DFT results

formula; symmetry; functional; result
TlSrF5; C2/c; r2SCAN shifted to the HSE06 gap; "long-wavelength index of refraction 1.47; high-frequency dielectric constant ε∞ 2.17; real part of the complex refractive index at 589 nm 1.49; Δn(λ → ∞) 0.039; birefringence at 589 nm 0.042; Abbe number (νd) 49"
Cu3Rh4; I4/mmm; r2SCAN meta-GGA; DOS(EF) 1.08 per eV per atom
PaLiRb2Te4; P2/m; r2SCAN+rVV10; "hole mass along the a-axis 1.3 m0; out-of-plane hole effective mass (⊥ ab) 1.9 m0; m*h,b 3.0 m0"
InAu6Cu; P4/mmm; r2SCAN meta-GGA; "unscreened plasma energy of the conduction electrons 7.90 eV; lowest principal unscreened plasma frequency 7.78 eV; quasi-static Q_LSPR (−ε1/ε2) at 633 nm 2.3; αs (opaque sample) 22 %; visible transmittance T_vis at a film thickness of 10 nm 46 %; spectral width of the hyperbolic regime 0.00 eV"
Au8Ni4Sr; I4/mmm; r2SCAN meta-GGA; DOS(EF) 0.55 per eV per atom
Sc8P3Te3Se; R-3m; r2SCAN meta-GGA; "wavelength of the dip in R(λ) 480 nm; R at the reflectance dip 30 %"
PtRh5Hf4; C2/m; r2SCAN meta-GGA; ρλ along the worst axis 30.8 ×10⁻¹⁶ Ω m²
AlZn8; I4/mmm; r2SCAN meta-GGA; "avg. Bader charge (Zn) -0.09 e; avg. Bader charge (Al) 0.75 e"
HgUO8Te2; C2/m; HSE06 hybrid DFT; "theoretical smallest direct gap 3.91 eV; theoretical electronic band gap Eg with SOC included 3.72 eV; theoretical direct band gap with SOC 3.74 eV"
TlBaSeBr; R-3m; r2SCAN+rVV10 shifted to the HSE06 gap; "long-wavelength index of refraction 2.32; high-frequency dielectric constant ε∞ 5.36; real part of the complex refractive index at 589 nm 2.53; Δn(λ → ∞) 0.032; birefringence at 589 nm 0.008; absorption threshold for vertical transitions at α = 1 μm⁻¹ 2.70 eV"
IrPd2Se6; C2/m; r2SCAN+rVV10; Fermi-level DOS including spin-orbit effects 0.24 per eV per atom
VScMgS4; Imma; r2SCAN meta-GGA; "ratio of bulk to shear moduli (K/G) 2.76; longitudinal wave speed cL 6.37 km/s; transverse wave speed cT 3.15 km/s; Debye velocity 3.54 km/s; Debye temperature (ΘD) 385 K; κph,min 0.94 W m-1 K-1"
C14H13IN2O3; P-1; r2SCAN+rVV10; NN C–I separation 2.10 Å
InTi2(PO4)3; R-3c; r2SCAN+U shifted to the HSE06 gap; "absorption threshold for vertical transitions at α = 1 μm⁻¹ 2.97 eV; theoretical absorption onset energy minus bandgap 0.06 eV; absorption threshold for vertical transitions at α = 10 μm⁻¹ 3.02 eV; optical absorption coefficient for vertical transitions at a wavelength of 589 nm 0.00 per μm; photovoltaic efficiency limit of a 0.5 μm film from direct optical transitions 4.4 %"
Ag5LaF8; I-4m2; r2SCAN meta-GGA; CBM effective mass 0.56 m0
PtFeY2C; P4/mmm; r2SCAN meta-GGA; "Fermi-level DOS including spin-orbit effects 0.46 per eV per atom; cohesion energy calculated with SO coupling 5.75 eV per atom"